* TlLiCs₂Cl₆ (Fm3̄m, #225): PBEsol+D3(BJ) mean clamped-ion dielectric constant 3.487, long-wavelength index of refraction (isotropic average) 1.867, Δn (n_e − n_o) 0.000
* FeLiI₄ (I4̄, #82): HISS (remark: not the ground state) Debye temperature (elastic) 78.32 K
* PtNiO₃ (R3̄, #148): LDA calculated band gap 0.7 eV
* AuBaGe₃ (I4mm, #107): WC (remark: doubtful: it includes the strain energy of another functional's geometry) E_form -0.5 eV per atom
* BiIrZr (F4̄3m, #216), constrained to the ZrIrSb lattice: r2SCAN mean nearest-neighbour distance 2.741 Å, ⟨d⟩ from the Bi site to its 4 NNs 2.741 Å
* Ga₂Te₅ (I4/m, #87), +2.4% uniaxial deformation along [001]: r2SCAN static dielectric constant κ 22
* Rb3AuI2 (I4/mmm): HSE06 volume per atom 50 Å^3/atom
* YNbN2 (P63/mmc), +1.5% biaxial strain in the (0001) plane: r2SCAN (remark: without LO-TO splitting) highest Γ-point phonon frequency 663 cm^-1